DFT results

V3ZrB4 [Pmm2, no. 25], lattice parameters set to ZrTa3B4 values by DFT-r2SCAN → density of states within about 0.2 eV of the Fermi energy 0.416 states/eV per atom
VTi3 [Fm-3m] by DFT (LDA) → density of states within about 0.2 eV of the Fermi energy 2.002 states/eV per atom, Fermi-surface average of v_F 2.812 10⁵ m/s, highest spin magnetic moment among all atomic sites 0.000 μB